Calculated properties

rev-vdW-DF2//r2SCAN+rVV10 gives the etch step Cl2(g) → Cl (on a further Si) + Cl (on a further Si), with the surface's Si-Si parted (the first reaction of Cl2 near the Si-Si back bond of (*Si)SiF3; once the site has reacted with 2 F2) on (2×1)-reconstructed Si(100) surface with each dimer atom capped by a single F (A$_{cell}$ = 1.18 nm²) (remark: not checked against measurements) an adsorption energy before reaction (negative if bound) of -0.21 eV and a reaction energy (from the separated reactants to the product) of -3.41 eV.

HSE06-D3(BJ)//r2SCAN+rVV10 gives the reaction O-H* + VO(OiPr)3 → O-VO(OiPr)2* + iPrOH (first ligand exchange) on α-cristobalite SiO$_{2}$(101) with 4.9 Q3 silanols (single Si-OH) per nm² (in-plane supercell area 1.63 nm²) (remark: not checked against measurements) an adsorption energy before reaction (negative if bound) of -1.44 eV, a reaction energy (from the separated reactants to the separated products) of -0.75 eV, a reaction energy (from the separated reactants to the separated products, at the best site found) of -0.80 eV, a reaction energy (from the separated reactants to the adsorbed products, before desorption) of -0.75 eV and a desorption energy of the gaseous product of 0.00 eV.